First-principles data

- reaction Rh(acac)(cod)* → Rh(acac)* + cod* on Rh(211), acac: acetylacetonate, cod: 1,5-cyclooctadiene: RPBE//rev-vdW-DF2 (remark: only an estimate, as no saddle converged) activation barrier relative to the adsorbed reactant 1.30 eV, transition-state energy referenced to the vapor-phase reactant 1.40 eV
- elementary step MoO(acac)* → MoO* + acac* over the Mo(111) slab, acac: acetylacetonate: optB88-vdW//rev-vdW-DF2 (remark: the same calculation in rev-vdW-DF2 missed its lab check; only an estimate, as no saddle converged) activation barrier relative to the adsorbed reactant 0.99 eV
- splitting of chemisorbed SiBr<sub>2</sub>CH<sub>3</sub> into adsorbed SiBrCH<sub>3</sub> and a bromine adatom on Si-terminated C54-type TiSi<sub>2</sub>(111): optB88-vdW//rev-vdW-DF2 (remark: the same calculation in rev-vdW-DF2 missed its lab check) activation barrier relative to the adsorbed reactant 0.10 eV
- elementary step *SiI<sub>3</sub>OC(CH<sub>3</sub>)(CHC(CH<sub>3</sub>)(O)) → *acac + *SiI<sub>3</sub> over PtSi(011) (Si-terminated, cell with b < a < c), acac: acetylacetonate: RPBE//rev-vdW-DF2 (remark: a lower, chelated state may have been missed; only an estimate, as no saddle converged) activation barrier relative to the adsorbed reactant 0.95 eV